Calculated properties

suspended 3-cation-layer-thick TiO$_{2}$ membrane cut parallel to the (100) plane of anatase (I41/amd), bare surfaces
functional: LDA on r²SCAN+rVV10 geometries
remark: not checked against measurements; it may have no barrier to the lower form; these methods wrongly put other TiO2 phases below rutile; only metastable
energy difference ΔE relative to the bulk tetragonal rutile (P42/mnm) phase: 708.4 meV per cation